1. In6AlSb7 (Cm), Sn substituting for In (site 4 of 6), 1 in 18: r²SCAN+rVV10 (remark: doubtful) substitution energy 1.03 eV